Calculated properties

1. trigonal Bi2 Sc3 Te1 (P$\bar{3}$m1): DFT (r2SCAN) bulk modulus 64 GPa
2. Sr4LaO(BO3)3 (Cm), (20-1) surface: DFT (r2SCAN) surface energy 0.7 J/m2
3. Cd2Ta2O7 (Fd-3m): r2SCAN+rVV10 computed band gap 2.6 eV; vs experiment: band gap 3.35 eV
4. rhombohedral Ca1 Co9 Lu2 (R$\bar{3}$m): DFT (r2SCAN) energy of formation -0.1 eV/atom
5. monoclinic Nb2 Ta1 Te6 (C2/m): r2SCAN+rVV10 energy of formation -0.5 eV/atom
6. monoclinic Mo2 O12 Y5(11$\bar{2}$) surface (C2/m): RPBE adsorption energy of O by RPBE -0.36 eV, adsorption energy of Cl by RPBE -1.21 eV, adsorption energy of O less that of Cl by RPBE 0.85 eV
7. In2AsTe (P4/mmm): r2SCAN+rVV10 bulk modulus 62 GPa
8. Ge5Te6 (R-3m), (0001) surface: DFT (r2SCAN) surface energy 0.1 J/m2
9. trigonal Cu1 Te2 Y1 (P3m1): r2SCAN+rVV10 density 6.09 g/cm³, energy above competing phases 30 meV/atom, cohesive energy 4.40 eV/atom
10. triclinic Cl1 Lu1 Mo1 O4 (P$\bar{1}$): hybrid DFT (HSE06) energy of formation -2.5 eV/atom
11. hexagonal Cu4 La1 Sc1(11$\bar{2}$4) surface (P6/mmm): r2SCAN+rVV10 work function 3.4 eV
12. Co3Fe4(PO4)6 (P-1), neutral O vacancy, O-rich: r2SCAN+U defect formation energy 3.8 eV
13. Pb3TiO5 (P21): HSEsol net moment 0.0 μB/atom
14. Li8TaNb7O24 (R3): hybrid DFT (HSE06) computed band gap 5.5 eV
15. YPt3Al2 (P63/mmc): DFT (r2SCAN) volume 17 Å³/atom
16. rhombohedral Er2 I2 Si1(0001) surface (R$\bar{3}$m): HSE06, as a correction to r2SCAN+rVV10 (remark: 4f levels left out) ionisation energy by HSE06 4.64 eV, electron affinity by HSE06 at the most stable face 4.35 eV